{"compound": "SrIrIn3Ga", "space_group": "Pmma", "method": "r2SCAN", "field gradient Vzz (Sr) [×10²¹ V/m²]": -4.25, "field gradient's asymmetry (Sr)": 0.97, "quadrupole coupling size (Sr) [MHz]": 31.4, "highest NQR line (Sr) [MHz]": 4.81, "field gradient Vzz (Ga) [×10²¹ V/m²]": 7.57, "field gradient's asymmetry (Ga)": 0.62}
{"compound": "RbKZn2As2", "space_group": "P-3m1, trigonal", "method": "r²SCAN+rVV10", "field gradient Vzz (As) [×10²¹ V/m²]": -5.84, "field gradient's asymmetry (As)": 0.00, "quadrupole coupling size (As) [MHz]": 43.9, "highest NQR line (As) [MHz]": 22.0}